Simulation summary

compound & space group & case & functional & magnetic moment (q = 0) [μB] & magnetic moment (q = -1) [μB] & magnetic moment (q = -2) [μB] \\
\hline
monoclinic HfO$_{2}$ & P2$_{1}$/c & complex formed by Sc incorporated on the Hf sublattice and In incorporated on the Hf sublattice (Sc$_\text{Hf}$–In$_\text{Hf}$) & HSE & 2 & 1 & 0 \\